Computed values

* InGaSb2 [P3m1]: DFT-PBE frequency of the lowest Γ-point optical mode (negative values denote imaginary frequencies) 29.82 cm^-1
* Ba2ZrMnO6 [P4/mmm]: PET-OMat-S (machine-learned potential) frequency of the lowest Γ-point optical mode (negative values denote imaginary frequencies) 88.81 cm^-1
* MgAl4SnN6 [Cm]: PET-OMAD-S (machine-learned potential) frequency of the lowest Γ-point optical mode (negative values denote imaginary frequencies) 169.3 cm^-1
* K5ClBr4 [I4/mmm]: DFT-PBE frequency of the lowest Γ-point optical mode (negative values denote imaginary frequencies) 25.42 cm^-1
* HfGeO4 [Pnc2]: MACE-MPA-0 (machine-learned potential) (remark: doubtful: it relaxed to a cell whose proportions differ from the given one's by over 8%) frequency of the lowest Γ-point optical mode (negative values denote imaginary frequencies) 115.7 cm^-1
* PtPb [P63/mmc]: DFT-PBE frequency of the lowest Γ-point optical mode (negative values denote imaginary frequencies) 69.89 cm^-1
* BiSbSeTe2, free-standing 2D crystal: WC frequency of the lowest Γ-point optical mode (negative values denote imaginary frequencies) 44.39 cm^-1
* anti-Ruddlesden–Popper Ca4As2O [I4/mmm], ε_[001] = +1%, uniaxial: DFT-PBEsol frequency of the lowest Γ-point optical mode (negative values denote imaginary frequencies) 80.04 cm^-1
* CoSn [P63/mmc]: DFT-PBE frequency of the lowest Γ-point optical mode (negative values denote imaginary frequencies) 133.7 cm^-1
* La2AlRuS6 [P4/mmm]: MACE-MPA-0 (machine-learned potential) frequency of the lowest Γ-point optical mode (negative values denote imaginary frequencies) -171.6 cm^-1
* HfPtGe2 [Pmn21]: PET-OMAD-S (machine-learned potential) frequency of the lowest Γ-point optical mode (negative values denote imaginary frequencies) 54.69 cm^-1
* zinc blende MnN [F-43m], (110) biaxial strain, ε = +1%: DFT-PBEsol frequency of the lowest Γ-point optical mode (negative values denote imaginary frequencies) 502.0 cm^-1
* GeTiO4 [Cmmm], at the lattice parameters of GeSiO4: DFT-PBEsol frequency of the lowest Γ-point optical mode (negative values denote imaginary frequencies) -127.1 cm^-1, relative permittivity εr (electronic contribution, averaged over directions) 5.583, direction-averaged n(0) 2.363
* Co3Pd3In2Bi2 [Pmm2]: PET-OMat-S (machine-learned potential) frequency of the lowest Γ-point optical mode (negative values denote imaginary frequencies) 27.42 cm^-1
* MgAgZn2 [Fm-3m]: PET-OMat-S (machine-learned potential) frequency of the lowest Γ-point optical mode (negative values denote imaginary frequencies) 110.7 cm^-1
* CdIn2GeO6 [R3]: SevenNet-l3i5 (machine-learned potential) frequency of the lowest Γ-point optical mode (negative values denote imaginary frequencies) 89.69 cm^-1